DFT results

Task: estimate the CCSD(T)//PBE0-D3(BJ) result for the gas-phase reaction SeH(vinyl) → Se + C2H4 (remark: not checked against measurements).
Answer: ΔH_rxn at 298 K 154.6 kJ mol⁻¹

Q: What does r²SCAN give for an O atom (bonded to 1 In and 2 Ga; 3.85 Å from the defect) at interstitial H (charge -1; as a hydroxyl; nearest metals Ga at 2.7 Å, In at 2.8 Å, In at 2.8 Å, Zn at 2.9 Å and In at 2.9 Å) in InGaZnO4 (amorphous) (remark: not checked against measurements; a learned potential made the glass; it may ionize in a larger cell; metals trap two of the electrons, and in HSE06 such forms are almost never as stable as charge +1; without the cell's charged background, about 0.2 eV higher per unit of positive charge; with the core hole its sign may differ)?
A: The O 1s BE shift (initial state only) vs. mean O BE of the defect-free film is 0.47 eV and the initial-state contribution to the O 1s binding energy shift, referenced to the same atom with no defect present is 0.03 eV.

Q: What does HSE06 on r2SCAN geometries give for SiO2 (silica) [P3121] (alpha-quartz form, [10-11] tensile test, cell otherwise relaxed) (remark: the same calculation in r2SCAN missed its lab check; the indices depend on the axes' setting, which may be turned 180° about c from the usual one)?
A: The estimated ideal tensile strength σ_ideal at the r2SCAN peak-stress strain is 51.4 GPa.

Task: estimate the HSE06 result for a complex of Ge incorporated on the Si sublattice and a missing N atom in β-silicon nitride [P63/m] (charge -2, spin 1/2, on the N site with 3 Si at a mean 1.74 Å, about Cs symmetry, nucleus: N with 3 Si at 1.73 to 1.74 Å, 3.52 Å from the atom with the most spin, mean of 2 alike).
Answer: smallest-magnitude principal value of the ¹⁴N hyperfine tensor 1.10 MHz, principal component of A(¹⁴N) with the second-largest magnitude 1.14 MHz, principal ¹⁴N hyperfine coupling constant of largest magnitude 2.31 MHz and core-polarization contribution to the ¹⁴N isotropic hyperfine coupling constant -0.29 MHz

Q: What does PBEsol ΔSCF on r2SCAN+rVV10 geometries give for an N atom (in C6H17HfN2O; bonded to 2 C and Hf; one of 2 alike) of the adsorbed product of the step O-Hf(NEtMe)3* + H2O → O-Hf(NEtMe)2(OH)* + HNEtMe (earlier: Hf(NEtMe)4 binds at O-H and loses NEtMe as HNEtMe) on hydroxylated α-Al2O3(0001), with 15.3 bridging OH per nm² (coverage 0.73 per nm²) (remark: its lab check passed, but had no case like this; the product may have lower forms)?
A: The binding energy Eb of the nitrogen 1s level with respect to the vacuum level of the surface without adsorbates (calibrated to one measured line) is 401.60 eV.

Task: estimate the harmonic transition-state theory on optB88-vdW//rev-vdW-DF2 result for the formation of Mo(C6H6)* and C6H6* from Mo(C6H6)2* on molybdenum (110) precovered with NH at an areal density of 4.6 × 10¹⁴ cm⁻² (in-plane cell area 1.75 nm²) (remark: the same calculation in rev-vdW-DF2 missed its lab check on clean surfaces' barriers; the saddle is mainly another motion than the bond's breaking; may be too fast, as any rise to the separated fragments isn't counted).
Answer: log10(k1/s⁻¹), forward step, T = 200 °C 1.7, log10(k1/s⁻¹), forward step, T = 300 °C 3.7 and log10(k1/s⁻¹), forward step, T = 400 °C 5.0

Q: What does PBEsol (partly with r2SCAN force constants) + T-matrix and Boltzmann transport give for Ni incorporated on the Ga sublattice in zinc-blende gallium arsenide (within the relaxation time approximation at 300 K, 1 × 10^20 defects per cm^3, each with charge -1 and 2 unpaired electrons, no scattering by free carriers) (remark: the same calculation in r2SCAN missed its lab check on dopants that give free carriers; the defect's scattering is probably a little low; leaves out scattering by the defect's spin or reorientation; from a small supercell, whose images affect the defect strongly; sensitive to a small gap between the defect's levels)?
A: The ν at 50% cumulative κL is 2.1 THz and the phonon mean free path ℓ at which the normalised accumulated κ is 50% is 77 nm.

Task: estimate the r2SCAN-D4//ωB97X-D3(BJ) result for the gas-phase dissociation TiCl3(NMe2) → TiCl3 + NMe2 (remark: not checked against measurements).
Answer: BDE at 0 K 3.18 eV

Q: What does r2SCAN on HSE06 geometries give for Re at an interstitial site in silicon-I (charge -1, spin 1, about Td symmetry, nucleus: Si with 4 Si at 2.35 to 2.36 Å, 5.94 Å from the atom with the most spin, mean of 12 alike) (remark: sensitive to the k-mesh)?
A: The local spin population from Voronoi analysis is 0.013 electrons.

Task: estimate the transition-state theory on rev-vdW-DF2//r2SCAN+rVV10 (no better than guessing on published processes) result for the initial uptake of ZrCl4 with no inhibitor on bare TiN(100) versus amorphous HfO2 with 6.7 OH per nm² (precursor at 10 Pa) (remark: this method missed its lab check on sticking probabilities; first steps on ideal surfaces, not a film's selectivity; one patch of a glass that a learned potential made; this approach missed its lab check on selectivity; uptake on HfO2 may be too high; uptake on TiN(100) may be too high).
Answer: log₁₀ of the uptake-rate ratio of TiN(100) to HfO2 at 150 °C 0.0, log₁₀ of the uptake-rate ratio of TiN(100) to HfO2 at 250 °C 0.0 and log₁₀ of the uptake-rate ratio of TiN(100) to HfO2 at 350 °C 0.0

Q: What does B2GP-PLYP-D3(BJ)//ωB97X-D3(BJ) give for the gas-phase dissociative electron attachment e⁻ + WF4Cl → WF4 + Cl⁻ (remark: not checked against measurements)?
A: The minimum energy thermochemically required for the reaction at 0 K is -0.25 eV.

Task: estimate the HISS result for N_O in a-In2O3 (in place of an O atom that had three In nearest neighbors at 2.09, 2.10 and 2.17 Å) (remark: a learned potential made the glass; not checked against measurements, and a related check on crystals missed; a single hole may be bound too weakly; one site in one model).
Answer: (+1/0) donor level below the conduction band 1.70 eV, (0/-1) acceptor level below the conduction band -0.19 eV, (+1/0) donor level above the valence band 1.15 eV and (0/-1) acceptor level above the valence band 3.05 eV

Task: estimate the transition-state theory on rev-vdW-DF2//r2SCAN+rVV10 result for the reaction Ru(acac)2(CO)2 → Ru(acac)(CO)2* + acac* (Ru(acac)2(CO)2 = bis(acetylacetonato)dicarbonylruthenium) on clean Ru(0001) (at a gas pressure of 10 Pa, in a 1.57 nm² simulation cell) (remark: this method missed its lab check on sticking probabilities; a higher saddle may lie on the way; crowded by its periodic images; the adsorbed molecule has a nearly broken bond; the product can fall back, so it assumes a further step that takes 1 s; with estimated vibrations).
Answer: log10 of the net turnover frequency in s⁻¹ at 150 °C, neglecting competing reactions 2.1, log10 of the net turnover frequency in s⁻¹ at 250 °C, neglecting competing reactions 2.0, log10 of the net turnover frequency in s⁻¹ at 350 °C, neglecting competing reactions 1.9 and log10 of the net turnover frequency in s⁻¹ at 450 °C, neglecting competing reactions 1.8

Task: estimate the HSE06 on r2SCAN+rVV10 geometries result for a slab model of the orthorhombic Pca21 HfO2 (101) surface (free-standing, 8 cation layers) (polar axis [001], no adsorbates) (remark: not checked against measurements; it may have no barrier to the lower form; only metastable; the k-mesh can miss a band edge).
Answer: ionization energy at the positive polar face 4.70 eV, VBM depth below the vacuum level of the negative polar face 7.47 eV, electron affinity of the positive polar surface 1.66 eV, electron affinity E_vac − EC on the side with negative bound polarization charge 4.43 eV and calculated band-gap energy (counting any surface states) 3.04 eV

Q: What does r2SCAN+rVV10//rev-vdW-DF2 give for the reaction SiF3CH3* → SiF2CH3* + F* on Ni-terminated δ-Ni2Si(100) (axes b < a < c) (remark: not checked against measurements)?
A: The ΔE of reaction with adsorbates at infinite separation is 0.12 eV.

Task: estimate the r²SCAN result for Cd on Ni's site in B2 NiAl [Pm-3m] (remark: not checked against measurements).
Answer: principal value of the isotropic elastic dipole tensor, P (positive = expansive) 12.7 eV

Task: estimate the HSE06 result for a complex of Cl incorporated on the O sublattice and Li incorporated on the Ga sublattice in beta-gallium oxide [C2/m] (lowest formation energy configuration for each q) (remark: not checked against measurements).
Answer: relaxation volume of the defect with charge -1, electron chemical potential at the VBM 7.9 Å³, relaxation volume in charge state -1 with the Fermi level at the conduction band minimum 0.5 Å³, rate of change of the formation energy with equibiaxial tensile strain in (001), charge -1, Fermi level at the top of the valence band -105 meV/% and dE_f/dε (uniaxial stress ∥ [100], tensile ε > 0, q = -1, EF = E_VBM) -8 meV/%

Task: estimate the r2SCAN-D4/SMD//B3LYP-D4 result for the aqueous cleavage of the Ge-Si bond of GeH-Si at a corner of a ten-atom cage cut from silicon and capped with H, as on a (111) face, with Si elsewhere (a cluster model of SiGe) by F⁻ (direct mechanism with no adduct intermediate, 3 additional explicit waters, etchant concentration 1 mol/L) (remark: this method missed its lab check).
Answer: Gibbs free energy of the reactant complex relative to the separated reactants at 25 °C 31.4 kJ mol⁻¹, Gibbs energy of the first transition state relative to the separated reactants (Ge-F forms, Ge-O forms and Ge-Si breaks, 25 °C) 171.1 kJ/mol, ΔG(separated reactants → intermediate) at 25 °C, with the bond cleaved and a new substituent on the central atom 158.2 kJ mol⁻¹, Gibbs free energy change from the isolated reactants to the second transition state (hydrogen transfer) at 25 °C 160.6 kJ mol⁻¹ and Gibbs free energy of the product complex relative to the separated reactants at 25 °C 75.7 kJ mol⁻¹

Q: What does r2SCAN ΔSCF on HSE06 geometries give for a Ga atom (bonded to 4 O at 1.82 to 1.90 Å; 2.9 Å from the defect's centre; 6.9 Å into the amorphous InGaZnO4 from the interface) at an O vacancy (charge +2; 5.2 Å into the amorphous InGaZnO4 from the interface) in a stack of a-HfO2-coated a-InGaZnO4 (remark: atoms' shifts narrowly missed their lab check; one small model of the interface; includes a wider rearrangement of the stack; atoms move off their sites)?
A: The gallium 2p binding energy minus its average over the interior of the amorphous InGaZnO4 lacking the defect is -0.02 eV.

Task: estimate the ωB97M(2)//PBE0-D3(BJ) result for the gas-phase reaction Al(N(CH3)2)2Cp → Al(N(CH3)2)2 + Cp (remark: not checked against measurements).
Answer: ΔrH(298 K) 325.7 kJ mol⁻¹

Task: estimate the PBEsol result for the Σ57 (445)[1-10] symmetric tilt grain boundary in fcc Ir (remark: the same calculation in r2SCAN missed its lab check).
Answer: σGB (grain boundary energy) 1.517 J/m^2

Task: estimate the one-shot HSE06 on r2SCAN+rVV10 orbitals and geometries result for a slab model of the orthorhombic Pca21 ZrO2 (010) surface (free-standing, 6 cation layers) (unpassivated film, in-plane lattice biaxially strained by -3%, c is the polar axis) (remark: this method missed its lab check; the k-mesh can miss a band edge).
Answer: ionization energy from the bulk VBM at the surface with the higher vacuum level 8.74 eV and ionization energy from the bulk VBM at the surface with the lower vacuum level 8.71 eV

Q: What does ωB97M-V//ωB97X-D3(BJ) give for gaseous Ir(NH2)⁺ (quartet, cation of: amidoiridium) (remark: the doublet is spin-contaminated, so the true gap may differ much)?
A: The doublet–quartet electronic energy gap (ED − EQ) is 0.18 eV.

Q: What does ωB97M-V/SMD//B3LYP-D4 with 12 explicit outer waters give for [TeO(OH)5]⁻(aq) (octahedrally coordinated, singlet spin state)?
A: The mean sum of IAO partial charges on the outer water molecules is -0.24 e.